Formula & System & Functional & Remark & Result \\
\hline
dissociation of adsorbed H$_2$O$_2$ into adsorbed OOH and H on CH$_2$CHCH$_2$-precovered Ir(111) (2.9 CH$_2$CHCH$_2$ per nm²) & supercell area of 1.03 nm² & optB88-vdW//rev-vdW-DF2 & the same calculation in rev-vdW-DF2 missed its lab check on clean surfaces' barriers; any barrier to entering the layer is left out & energy of the transition state relative to the gas-phase reactant -0.05 eV \\
the reaction HCHO* → CH2* + O* on Ru(0001) precovered with 1.9 (Cp) per nm² & 1.59 nm² cell & RPBE//rev-vdW-DF2 & any barrier to entering the layer is left out & energy of the transition state relative to the gas-phase reactant 0.40 eV \\
reaction Ni(Me-amd)2* → Ni(CH3NC(CH3)NCH2)(Me-amd)* + H* on Al/Ni-terminated NiAl(110) precovered with 21.9 Ni per nm² & 1.64 nm² cell, Me-amd: N,N'-dimethylacetamidinate & r2SCAN+rVV10//rev-vdW-DF2 & the same calculation in rev-vdW-DF2 missed its lab check on clean surfaces' barriers; may include the slab's own magnetism; the program warned about an electronic state & energy of the transition state relative to the gas-phase reactant -3.63 eV \\
splitting of surface-bound WO$_2$Cl$_2$ into adsorbed WO$_2$Cl and one chlorine adatom on the silicon-terminated (112) face of tetragonal WSi$_2$ precovered with 5.6 iodine atoms per square nanometer & supercell area of 1.24 nm² & RPBE//rev-vdW-DF2 & the saddle has no imaginary mode on a rigid slab; the surface itself rearranges; counts from the reactant's rearranged layer; the top may be too high, as its layer is in a higher form than the reactant's; may include a further rebuilding of the surface & energy of the transition state relative to the gas-phase reactant 1.99 eV; energy of the transition state less that on the clean surface, both relative to the gas 2.97 eV \\
reaction Rh(C2H4)2(acac)* → Rh(C2H4)(acac)* + C2H4* on Rh(211) precovered with 5.6 CH3 per nm² & 1.78 nm² cell, acac: acetylacetonate & RPBE//rev-vdW-DF2 & DFT didn't follow the whole path & energy of the transition state relative to the gas-phase reactant 3.29 eV \\
reaction Co(iPr-amd)2* → Co(iPr-amd)* + iPr-amd* on Si-terminated CoSi2(111) precovered with 0.7 iPr-amd per nm² & 1.49 nm² cell, iPr-amd: N,N'-diisopropylacetamidinate & RPBE//rev-vdW-DF2 & a lower path may have been missed; only an estimate, as no saddle converged; may be bound too weakly, as this method favours another spin & energy of the transition state relative to the gas-phase reactant 4.35 eV \\
the reaction HCOOH* → COOH* + H* on Mo(110) precovered with 7.1 CO per nm² & 1.12 nm² cell & RPBE//rev-vdW-DF2 & the barrier may be too high, as the path starts above the reactants' lowest state; any barrier to entering the layer is left out & energy of the transition state relative to the gas-phase reactant -0.16 eV \\
surface reaction HF(a) → F(a) + H(a) over Al-terminated Al$_3$Ti(110) precovered by F at 15.0 per nm² & supercell area of 1.4 nm² & rev-vdW-DF2 & this method missed its lab check on clean surfaces' barriers; the layer has a lower arrangement that the search missed; the barrier may be too high, as the path starts above the reactants' lowest state; the surface itself rearranges; counts from the reactant's rearranged layer; the top may be too high, as its layer is in a higher form than the reactant's; may include a further rebuilding of the surface; a lower path, on which other bonds change too, may exist; the saddle is mainly another motion than the bond's breaking & energy of the transition state relative to the gas-phase reactant 1.42 eV; energy of the transition state less that on the clean surface, both relative to the gas 1.53 eV \\
reaction Si3H8* → SiH3SiH2* + SiH3* on Si-terminated PtSi(011) (axes b < a < c) precovered with 15.8 Si per nm² & supercell area of 1.58 nm² & RPBE//rev-vdW-DF2 & the search may have missed a lower arrangement of the layer & energy of the transition state relative to the gas-phase reactant 1.47 eV \\
the reaction Si3H8* → SiH3SiHSiH3* + H* on Ni/Si-terminated NiSi(111) precovered with 1.3 iPr-amd per nm² & 1.54 nm² cell, iPr-amd: N,N'-diisopropylacetamidinate & r2SCAN+rVV10//rev-vdW-DF2 & the same calculation in rev-vdW-DF2 missed its lab check on clean surfaces' barriers; a lower path, on which other bonds change too, may exist & energy of the transition state relative to the gas-phase reactant -0.09 eV \\
reaction Ti(N(CH3)2)3(Cp)* → Ti(N(CH3)2)2(Cp)* + N(CH3)2* on Si/Ti-terminated C54-TiSi2(131) (axes a < b < c) & - & rev-vdW-DF2 & this method missed its lab check & energy of the transition state relative to the gas-phase reactant -1.13 eV \\
SiH$_2$I$_2$(a) → SiH$_2$I(a) + I(a) on Si-terminated Mo$_3$Si(110) predosed to a coverage of 17.0 O atoms/nm² & supercell area of 1.35 nm² & RPBE//rev-vdW-DF2 & the layer has a lower arrangement that the search missed; the surface itself rearranges; counts from the reactant's rearranged layer; the top may be too high, as its layer is in a higher form than the reactant's; the search may have missed a lower arrangement of the layer; may include a further rebuilding of the surface; any barrier to entering the layer is left out; only an estimate, as no saddle converged & energy of the transition state relative to the gas-phase reactant 1.13 eV \\
TaBr$_4$–Br bond-breaking step TaBr$_5$* → TaBr$_4$* + Br* on Al-terminated Al$_3$Ta(110) with 3.6 CH$_3$CH(CH$_2$)CH$_3$ nm⁻² preadsorbed & supercell area of 1.4 nm² & r2SCAN+rVV10//rev-vdW-DF2 & the same calculation in rev-vdW-DF2 missed its lab check on clean surfaces' barriers; the layer rearranges into a higher form than its reference, and a lower one may exist; any barrier to entering the layer is left out & energy of the transition state relative to the gas-phase reactant -0.10 eV \\
reaction Al(N(CH3)2)3* → Al(N(CH3)2)2* + N(CH3)2* on Al-terminated θ-CuAl2(001) precovered with 3.3 (Cp) per nm² & supercell area of 1.83 nm² & RPBE//rev-vdW-DF2 & the surface itself rearranges; the layer rearranges into a higher form than its reference, and a lower one may exist; the search may have missed a lower arrangement of the layer & energy of the transition state relative to the gas-phase reactant 2.92 eV \\
NbF$_5$(a) → NbF$_4$(a) + F(a) on Si-terminated NbSi$_2$(10$\bar{1}$2) predosed to a coverage of 16.9 Nb atoms/nm² & supercell area of 1.53 nm² & r2SCAN+rVV10//rev-vdW-DF2 & the same calculation in rev-vdW-DF2 missed its lab check on clean surfaces' barriers; the surface itself rearranges; the layer rearranges into a lower form than its reference; the layer is metastable; only an estimate, as no saddle converged & energy of the transition state relative to the gas-phase reactant -5.52 eV; energy of the transition state less that on the clean surface, both relative to the gas -4.53 eV \\
reaction Ru(EtCp)2* → Ru(cyclo[C(CHCH3)CHCHCHCH])(EtCp)* + H* on Al-terminated RuAl(100) precovered with 22.3 Ru per nm² & supercell area of 1.61 nm² & RPBE//rev-vdW-DF2 & the search may have missed a lower arrangement of the layer & energy of the transition state relative to the gas-phase reactant -1.86 eV \\